Calculated properties

* CsCl-type LiAg [Pm-3m]: r²SCAN (remark: not checked against measurements) share of the projected density of states at the Fermi level (Li s orbitals) 40 %, share of the projected density of states at the Fermi level (Li p orbitals) 13 %, share of the projected density of states at the Fermi level (Ag s orbitals) 25 %, share of the projected density of states at the Fermi level (Ag p orbitals) 17 %, share of the projected density of states at the Fermi level (Ag d orbitals) 6 %
* gaseous SiF3(NHtBu), name: (tert-butylamino)trifluorosilane: ωB97M-V without VV10//ωB97X-D3(BJ) dipole moment 3.25 D
* gaseous AlMe(dmae), name: (2-dimethylaminoethoxo)(methyl)aluminium: r2SCAN-D4//ωB97X-D3(BJ) (remark: not checked against measurements) vertical ionization energy 6.10 eV, adiabatic ionization energy 5.01 eV, vertical electron affinity -0.12 eV, adiabatic electron affinity 0.22 eV, anion vertical detachment energy 0.59 eV
* scandium–tin neutral-atom pair in isolation, lowest electronic state found, classical scattering by the repulsive part of the potential, Sn striking Sc at rest, by laboratory energy: scalar-relativistic r2SCAN (remark: not checked against measurements) nuclear stopping cross section (at 364 eV) 674 eV Å², nuclear stopping cross section (at 1092 eV) 1200 eV Å², nuclear stopping cross section (at 3641 eV) 2070 eV Å², nuclear stopping cross section (at 10922 eV) 3140 eV Å²
* IrAl [Pm-3m], chlorine dopant on an iridium site: PBEsol + defect scattering theory (remark: not checked against measurements; spin-orbit coupling would change it) residual resistivity in the dilute limit 57.3 μΩ cm per at.%
* gas-phase reaction CH2NH → CHNH + H: a collision-limit estimate on PBE0-D3(BJ) with Lindemann falloff (remark: not checked against measurements) log10 of an upper bound on the rate constant in s⁻¹ (300 °C, in 100 Pa of N2) -22.1
* W(110) with 5.3 Cl per nm² on its terrace, etch step *WCl3 + *Cl → WCl4(g) (the W is an adatom, and takes Cl from the terrace), 1.13 nm² cell: RPBE//r2SCAN+rVV10 (remark: not checked against measurements; the open-shell product is less sure) reaction energy (to the separated products) 2.81 eV, desorption energy of the gaseous product 2.28 eV
* 3C-SiC, manganese dopant on a silicon site, in its lowest form at each charge: HSE (remark: not checked against measurements) transition level above the valence band top at a hydrostatic volume change of -1.5% (+1/0) 1.197 eV, transition level above the valence band top at a hydrostatic volume change of +1.5% (+1/0) 1.119 eV, transition level above the valence band top at -2% biaxial strain in the (001) plane in the most favourable orientation (+1/0) 0.968 eV, transition level above the valence band top at +2% biaxial strain in the (001) plane in the most favourable orientation (+1/0) 0.857 eV, transition level above the valence band top at -1% strain under uniaxial stress along [110] in the most favourable orientation (+1/0) 1.062 eV, transition level above the valence band top at +1% strain under uniaxial stress along [110] in the most favourable orientation (+1/0) 1.054 eV
* β-Ga2O3 [C2/m], Fe on Ga's site, charge 0, spin 5/2, on the Ga site with 6 O at a mean 2.00 Å, about Cs symmetry, nucleus: O with 2 Ga at 1.83 Å and 1 Fe at 1.96 Å, 1.96 Å from the atom with the most spin: HSE isotropic ¹⁷O hyperfine coupling a -15.8 MHz, axial ¹⁷O hyperfine coupling b (A∥ = a + 2b) -1.95 MHz, quadrupole coupling eQVzz/h of ¹⁷O 5.88 MHz, field-gradient asymmetry η 0.18, net spin on the atom (in its Voronoi cell) 0.109 electrons, net s spin on the atom (in its PAW sphere) 0.009 electrons
* the gas-phase dissociation ZnMeEt → ZnEt + CH3: PBE0-D3(BJ)//ωB97X-D3(BJ) (remark: not checked against measurements) bond dissociation energy at 0 K 2.97 eV
* a-InGaZnO (In:Ga:Zn = 4:2:3), Ga atom (neighbours O at 1.89, 1.91, 1.93, 1.98 and 2.08 Å; nearest metal Zn at 2.85 Å; 3.33 Å from the defect) at interstitial H (charge +1; as a hydroxyl; nearest metals Ga at 2.4 Å, Zn at 2.5 Å, In at 2.5 Å, Zn at 2.7 Å and In at 2.7 Å): HSE06 ΔSCF on r2SCAN geometries (remark: not checked against measurements; a learned potential made the glass; without the cell's charged background, about 0.2 eV higher per unit of positive charge) core-level Ga 2p binding-energy shift (relative to its element's mean in the defect-free film) 0.48 eV
* MoCp2Cl2 adsorbed on Mo(110): r2SCAN+rVV10//rev-vdW-DF2 (remark: the same calculation in rev-vdW-DF2 missed its lab check; some starts fell apart, so it may be short-lived) adsorption energy (negative if bound) -3.61 eV, formation energy (against Mo(s), CH4(g), HCl(g) and H2(g)) 8.55 eV
* molybdenite (MoS2) [P6_3/mmc], tin dopant on a sulfur site: HSE distance from the Sn atom to its nearest neighbour, Mo (charge 0) 2.93 Å, displacement of the Sn atom from the lattice site (charge 0) 0.65 Å, distance from the Sn atom to its nearest neighbour, Mo (charge -1) 2.83 Å, displacement of the Sn atom from the lattice site (charge -1) 0.54 Å, distance from the Sn atom to its nearest neighbour, Mo (charge -2) 2.77 Å, displacement of the Sn atom from the lattice site (charge -2) 0.48 Å
* paratellurite (TeO2), sulfur dopant on an oxygen site, in the growth that favours it most, with chemical potentials relative to the elements of -1.02 eV for S and -1.58 eV for O: r2SCAN with HSE06 band edges (remark: not checked against measurements) formation energy with Fermi level in mid gap 2.18 eV
* the reaction MoONCl2* → MoOCl2* + N* on Mo/N-terminated β-Mo2N(001): RPBE//rev-vdW-DF2 activation barrier from the adsorbed reactant 1.77 eV
* AlN (amorphous), one H2O molecule: rev-vdW-DF2 on r2SCAN+rVV10 geometries (remark: not checked against measurements; a learned potential made the glass; for the intact gas, which may also react with the glass) solution energy at the lowest site (from the free gas, negative if bound, median over 5 cells) 0.84 eV
* hydrogenated amorphous silicon carbide (SiC:H) with 42% H (modelled as Si40C44H60), one CO2 molecule, at one cell's bottleneck, centred 1.48 Å from the nearest atom of the undisturbed glass, closest contact C to H 2.00 Å: r2SCAN+rVV10 (remark: the glass is a bond-switching model; for the intact gas, which may also react with the glass) length of the hop over the barrier 7.7 Å, largest net move of an atom of the glass in the hop over the barrier 0.8 Å, barrier of that single hop from its shallower side (at coarser settings) 0.80 eV, barrier of that single hop from its deeper side (at coarser settings) 1.21 eV
* bare Si(100), with buckled dimers (p(2×2)), reaction PH2(tBu) → PH(tBu)* + H* (PH2(tBu) = (tert-butyl)phosphine), 1.18 nm² cell, gas at 10 Pa: transition-state theory on HSE06-D3(BJ)//r2SCAN+rVV10 (remark: r2SCAN+rVV10 missed its lab check on sticking probabilities; a lower path may exist) Arrhenius activation energy of the reaction from the adsorbed state (250 °C) 0.56 eV, log10 of the rate constant of the reaction from the adsorbed state in s⁻¹ (250 °C) 7.4, log10 of the reverse rate constant in s⁻¹ (250 °C) 3.3, log10 of the forward rate per site in s⁻¹, ignoring the reverse reaction (250 °C) 4.4
* wurtzite CdS [P6_3mc], iron dopant on a cadmium site, in the growth that favours it most, with chemical potentials relative to the elements of 0 eV for Fe and -0.5 eV for Cd: r2SCAN+rVV10 with HSE06 band edges (remark: not checked against measurements) formation energy with Fermi level at valence band top (charge +1) -0.84 eV, formation energy with Fermi level at valence band top (charge 0) 0.33 eV, formation energy with Fermi level at valence band top (charge -1) 3.11 eV, formation energy with Fermi level in mid gap 0.27 eV
* polar orthorhombic (Pca21) HfO2 with Sc on 12.5% of the cation sites and Nb on 12.5% of the cation sites, stress-free, one quasi-random Hf24Sc4Nb4O64 cell, uniform polarization reversal with the polar and spacer layers swapping roles: r²SCAN (remark: not checked against measurements) switching barrier 49.1 meV per formula unit, energy of the reversed state relative to the start, with the dopants left in place 2.8 meV per formula unit, spontaneous polarization (half the charge switched along c) 52.5 μC/cm²
* MoP [P-6m2], unsupported 0.8-nm-thick nanosheet with (0001) faces, made, 5 atomic layers, both faces Mo-terminated, 300 K, current along [11-20]: PBEsol on rescaled r2SCAN geometries (remark: not checked against measurements; functionals differ widely on its moments) ballistic conductance per width 10.6 G₀/nm, ballistic conductance per cross-sectional area 1.04 ×10¹⁵ S/m², ratio to the bulk's ballistic conductance per area 1.65, ratio to the bulk's conductivity (at the same constant relaxation time) 0.868
* layered hexagonal (held flat) Ga0.75Sc0.25N with Gd on 2.08% of the cation sites, stress-free, one quasi-random Ga35Sc12GdN48 cell: r²SCAN (remark: not checked against measurements) energy relative to the wurtzite phase 271.8 meV per formula unit
* substitutional Co on the Al site at the Σ5 (210)[001] symmetric tilt grain boundary in L1₂-ordered Al3Sc, one solute atom per 1.12 nm²: GGA-PBEsol (remark: not checked against measurements) segregation energy from a substitutional site in bulk Al3Sc (negative if bound) (most stable site) -1.07 eV
* oxygen vacancy (V_O) close to the interface between amorphous SiO2 and amorphous InGaZnO4 (model 2), 1.2 Å into the amorphous InGaZnO4 from interface 1, total charge 0, reaction: the O vacancy + H2 → 2 H on its cations: RPBE (remark: one path at one site in one model; the products have a lower arrangement; not checked against measurements) energy of the final state relative to the neutral site alone and H2 in the gas 1.10 eV